DFT results

Crystal & Space group & Functional & Remark & E$_{form}$ [eV/atom] \\
\hline
Cd2Mn3SSe4 & R3m & MACE-MPA-0 (machine-learned potential) & not the ground state & -0.51 \\